the gas-phase abstraction Ti(N(CH3)2)2Cl2 + SiCl3 → Ti(N(CH3)2)2Cl + SiCl4 was studied in ωB97X-D3(BJ), where its Hirshfeld charge on the Ti in the first product equals 0.46 e, its Si-Cl distance (new bond in the second product) equals 2.02 Å, its Si-Cl Mayer bond order (new bond in the second product) equals 1.25 and its Hirshfeld charge on the Si in the second product equals 0.34 e.